1. BaCrAsO6 (P312), at 300 K: r²SCAN+U phononic part of the thermal conductivity for heat flow along the crystallographic a axis 5.8 W/m-K, lattice thermal conductivity κl in the b direction 5.8 W/m-K, κ_lat (c axis) 3.0 W/m-K
2. L12 YPd3 (Pm-3m): r2SCAN TCR at 300 K 0.35 % per K, specific electrical resistance at 77 K 1.2 μΩ-cm, electrical resistivity ρ at 300 K of a 8 nm wire oriented along the most favourable of the three axes 19 μΩ-cm, current-weighted electron mean free path at 300 K 26 nm, Drude relaxation time at 300 K 32 fs, carrier thermal conductivity at 300 K according to the Wiedemann–Franz law 110 W/m-K
3. GeNb₂O₆ (R3): r2SCAN (remark: signs depend on the cell's orientation) ionic Pockels coefficient r22 6.68 pm/V, ionic Pockels coefficient r51 -4.26 pm/V, ionic Pockels coefficient r33 1.92 pm/V, ionic Pockels coefficient r11 -0.96 pm/V, ionic Pockels coefficient r41 0.53 pm/V, ionic Pockels coefficient r13 0.19 pm/V
4. AlBa₂InO₅ (P6₃/mmc), hole carriers: HSE06 with spin–orbit coupling S (900 K, doping 1e+18 cm⁻³) 811 uV/K, S (900 K, doping 1e+19 cm⁻³) 613 uV/K, S (900 K, doping 1e+20 cm⁻³) 414 uV/K, S (900 K, doping 1e+21 cm⁻³) 212 uV/K
5. NbP₂S₆ (P1), T = 300 K: r²SCAN+rVV10 wavenumber below which vibrational modes carry 50% of the heat current 44 cm-1, wavenumber below which vibrational modes carry 90% of the heat current 86 cm-1
6. InLa₃MnS₇ (P6₃): r2SCAN La-projected ⟨ωph⟩ 102 cm-1, Mn-projected ⟨ωph⟩ 137 cm-1, In-projected ⟨ωph⟩ 130 cm-1, S-projected ⟨ωph⟩ 220 cm-1
7. L10 manganese aluminum, Al 2p, reference: aluminium, in space group 225: r2SCAN BE relative to EF 72.02 eV, core-electron binding energy shift (ΔCEBE) -0.68 eV, ΔBE (initial-state contribution) -0.98 eV, final-state part of the XPS binding energy shift 0.30 eV
8. AgCu₂MnS₄ (I4̄2m): r2SCAN mean on-site interatomic force constant (IFC) for Ag 58 N/m, mean on-site interatomic force constant (IFC) for Cu 84 N/m, mean on-site interatomic force constant (IFC) for Mn 182 N/m, mean on-site interatomic force constant (IFC) for S 123 N/m
9. Cl₂NbS₂ (C2/m): r²SCAN and r²SCAN+rVV10 εs 6.3
10. AgGaSTe (I2₁2₁2₁): HSE06 high-frequency dielectric constant 7.25, refractive index 2.69, birefringence magnitude 0.065, below-gap reflectance 0.210, optical polarizability 16.3 Å³ per formula unit
11. strontium triarsenide (C2/m): r²SCAN+rVV10 shortest As–As bond length 2.45 Å, Sr–As nearest-neighbor distance 3.12 Å
12. Sr4Zr3O10 (I4/mmm), electrons: HSE06 with spin–orbit coupling S (600 K, doping 1e+18 cm⁻³) -551 uV/K, S (600 K, doping 1e+19 cm⁻³) -354 uV/K, S (600 K, doping 1e+20 cm⁻³) -166 uV/K, S (600 K, doping 1e+21 cm⁻³) -62 uV/K
13. Ba₆Nb₂O₁₁ (P1): r2SCAN εs 22.4
14. Ca₂N₅TaW (Cmc2₁), T = 600 K: r2SCAN lattice thermal conductivity 2.2 W/m-K, κ_lat without phonon-isotope scattering 2.2 W/m-K, lattice thermal conductivity at a crystallite size of 100 nm 2.0 W/m-K, phonon thermal diffusivity 0.79 mm²/s, CV per unit volume 2.83 MJ/(m³ K), Cv-weighted anharmonic phonon linewidth as % of frequency 5.8
15. C₆H₁₆O₄SSn (P1̄), hole carriers: r²SCAN with spin–orbit coupling (remark: The holes are so heavy that they may hop rather than move in bands, which the calculation assumes) S (600 K, doping 1e+18 cm⁻³) 737 uV/K, S (600 K, doping 1e+19 cm⁻³) 538 uV/K, S (600 K, doping 1e+20 cm⁻³) 340 uV/K, S (600 K, doping 1e+21 cm⁻³) 145 uV/K
16. AlGaS₄Sr (P4/nbm), T = 300 K: r2SCAN median mean free path of heat-carrying phonons 17 nm, median group velocity of heat-carrying phonons 2.6 km/s, median τ of heat-carrying phonons 5.9 ps
17. MgO₆SnTe (P321), conduction electrons: r²SCAN with spin–orbit coupling S (300 K, doping 1e+18 cm⁻³) -354 uV/K, S (300 K, doping 1e+19 cm⁻³) -169 uV/K, S (300 K, doping 1e+20 cm⁻³) -48 uV/K
18. Al2SnO(BO3)2 (R32): r2SCAN (remark: without LO-TO splitting) highest optical phonon frequency at Γ 1277 cm-1
19. monoclinic copper(II) niobate: r2SCAN vib. free energy (50 K) 69 meV/atom, vib. free energy (100 K) 68 meV/atom, vib. free energy (200 K) 60 meV/atom, vib. free energy (298 K) 44 meV/atom, vib. free energy (600 K) -38 meV/atom, vib. free energy (1000 K) -203 meV/atom
20. InO₃Sc (Pnma), conduction electrons: HSE06 with spin–orbit coupling S (900 K, doping 1e+18 cm⁻³) -524 uV/K, S (900 K, doping 1e+19 cm⁻³) -328 uV/K, S (900 K, doping 1e+20 cm⁻³) -148 uV/K
21. ZnSiSb2 (I-42d): r²SCAN+rVV10 gravimetric heat capacity at constant volume (298 K) 0.274 J/g·K
22. Sr6Y2Ga4O15 (C2), electrons: HSE06 with spin–orbit coupling (PF/τ)_max (300 K) 2.6 ×10¹⁰ W/(m K² s), (PF/τ)_max (600 K) 7.2 ×10¹⁰ W/(m K² s), (PF/τ)_max (900 K) 13 ×10¹⁰ W/(m K² s)
23. Sm4N2S3 (C2/m): r2SCAN electron Fröhlich parameter αe 2.14, polaron binding energy E_pol (electron) 103 meV, electron-polaron mass m_pol 1.9 mₑ, hole Fröhlich coupling constant 1.65, hole polaron binding energy 80 meV, effective mass of the hole polaron 1.1 mₑ
24. Ca₃IrN₃ (Cmcm), T = 600 K: r2SCAN 100 × F_cubic/F_harmonic at classical thermal displacements 25, percent of heat-carrying phonon scattering due to four-phonon processes 10, tunnelling contribution as a percentage of thermal conductivity 10
25. CoNbSn (F4̄3m): r2SCAN mean on-site interatomic force constant (IFC) for Nb 211 N/m, mean on-site interatomic force constant (IFC) for Co 202 N/m, mean on-site interatomic force constant (IFC) for Sn 208 N/m
26. PrMnGeO5 (P-1): r²SCAN+U highest lattice vibrational frequency 831 cm-1, maximum ωLO(Γ) 804 cm-1, mean phonon frequency 367 cm-1, Debye temperature from the first moment of the phonon density of states 704 K, maximum phonon gap width Δω_max 35 cm-1, zero-point vibrational energy 68.2 meV/atom
27. α-RuP4 (P21/c): r²SCAN with spin–orbit coupling (remark: The undoped crystal's own electrons and holes change the coefficient by 10 μV/K or more up to 10¹⁹ per cm³ at 900 K, and the second set's often at heavier doping and lower temperature too. Those values hang on the gap, and on giving electrons and holes the same relaxation time. r2SCAN usually makes a gap too narrow. HSE06 gives these bands a gap of 1.49 eV) σ/τ in the direction of maximum conductivity at zero doping and T = 600 K 0.0029 ×10¹⁸ per Ω m s, σ/τ in the direction of maximum conductivity at zero doping and T = 900 K 0.11 ×10¹⁸ per Ω m s, intrinsic conductivity per relaxation time σ/τ at 600 K along the second most conductive axis 0.0024 ×10¹⁸ per Ω m s, intrinsic conductivity per relaxation time σ/τ at 900 K along the second most conductive axis 0.092 ×10¹⁸ per Ω m s, undoped electrical conductivity over relaxation time along the third principal axis at 600 K 0.0015 ×10¹⁸ per Ω m s, undoped electrical conductivity over relaxation time along the third principal axis at 900 K 0.060 ×10¹⁸ per Ω m s
28. Cs2MgFe(CN)6 (Fm-3m): r2SCAN high-frequency dielectric constant 2.85, ionic dielectric constant ε_ion 5.46, refractive index 1.69, birefringence magnitude 0.000, below-gap reflectance 0.066, optical polarizability 25.5 Å³ per formula unit
29. Ca₄Cu₃P₅Zn₂ (P6₃/mmc): r²SCAN with spin–orbit coupling (remark: The undoped crystal's own electrons and holes change the coefficient by 10 μV/K or more up to 10¹⁹ per cm³ at 300 K, up to 10¹⁹ at 600 K and up to 10²⁰ at 900 K, and the second set's often at heavier doping and lower temperature too. Those values hang on the gap, and on giving electrons and holes the same relaxation time. r2SCAN usually makes a gap too narrow. HSE06 gives these bands a gap of 0.59 eV) thermoelectric power of the undoped crystal at 300 K 104 uV/K, thermoelectric power of the undoped crystal at 600 K 66 uV/K, thermoelectric power of the undoped crystal at 900 K 49 uV/K
30. InIr₂Zr (I4/mmm): r2SCAN ħω_p,a 2.2 eV, ħω_p,c 8.5 eV
31. CaGe₂O₆Zn (C2/c), T = 600 K: r2SCAN phononic part of the thermal conductivity for heat flow along the crystallographic a axis 2.6 W/m-K, lattice thermal conductivity κl in the b direction 2.9 W/m-K, κ_lat (c axis) 3.8 W/m-K
32. AgHfO₅V (C2/c), hole carriers: HSE06 with spin–orbit coupling (remark: The holes are so heavy that they may hop rather than move in bands, which the calculation assumes) (PF/τ)_max (300 K) 11 ×10¹⁰ W/(m K² s), (PF/τ)_max (600 K) 12 ×10¹⁰ W/(m K² s), (PF/τ)_max (900 K) 11 ×10¹⁰ W/(m K² s)